Computed values

Compound & Space group & System & Method & Ionization potential [eV] \\
\hline
(1 1 0)-oriented tetragonal GaO10Ti4Tl surface & I4/m & - & r2SCAN meta-GGA & 6.58 \\
Cs2HfO3 & Pnma & (001) surface & r2SCAN+rVV10 & 3.30 \\
(1 0 2)-oriented tetragonal BeTe4Zn3 surface & I-42m & - & r2SCAN+rVV10 & 5.45 \\
LiCu2SbO4 & C2/c & (11-1) surface & r2SCAN meta-GGA & 4.96 \\
Cu2Se & P-3m1 & (0001) surface & r2SCAN meta-GGA & 4.69 \\
(1 0 0)-oriented monoclinic CuO6P2 surface & P2/c & - & r2SCAN+U+rVV10 & 8.10 \\
Ba6Mg7F26 & Immm & (123) surface & r2SCAN+rVV10 & 8.20 \\
(0 1 0)-oriented monoclinic NaO2Sb surface & C2/c & - & r2SCAN meta-GGA & 4.67 \\
(10-14)-oriented rhombohedral Ba2NbO6Tl surface & R-3 & - & r2SCAN meta-GGA & 6.01 \\
Zn3Ge5Re4O6N10 & R3m & (11-20) surface & r2SCAN meta-GGA & 5.34 \\
(10-10)-oriented langasite-type Ga5GeLa3O14 surface & - & - & r2SCAN meta-GGA & 6.22 \\
(11-23)-oriented trigonal As2BaCu2Mg2P2Sr2 surface & P-3 & - & r2SCAN meta-GGA & 3.27 \\